First-principles data

Task: estimate the r2SCAN meta-GGA result for tantalum diffusing interstitially in WC (space group P-6m2, hexagonal).
Answer: QTAIM (Bader) net atomic charge of Ta at the saddle point 1.24 e, μ(Ta) at the transition state 0 μB, saddle-point relaxation volume 26.9 Å3, nearest tantalum-carbon distance at the transition state 1.90 Å and nearest tantalum-tungsten distance at the transition state 2.24 Å